{"formula": "SiO2/Si3N4", "case": "Si atom (bonded to 3 N at 1.79 to 2.07 Å; 3.5 Å from the defect's centre; 6.2 Å into the amorphous Si3N4 from the other interface) at an N vacancy (charge -3; 4.6 Å into the amorphous Si3N4 from the interface) in a stack", "xc": "PBEsol ΔSCF on HSE06 geometries", "remark": "atoms' shifts narrowly missed their lab check; one small model of the interface; atoms move off their sites; the frozen core made Si's shifts 12% too large in test molecules", "Si 2p chemical shift due to final-state effects, relative to the same atom in the defect-free system [eV]": -0.22}